Calculated properties

## a-InGaZnO4, metal atom (of those within 4 Å) whose 1s level changes most at interstitial H (charge +1)
r2SCAN ΔSCF results
remark: not checked against measurements; a learned potential made the glass; some sites include a lasting rearrangement of the glass
1σ of the Ga 2p CLS (N = 25 sites with Ga as that atom): 0.23 eV
1σ of the In 3d CLS (N = 11 sites with In as that atom): 0.22 eV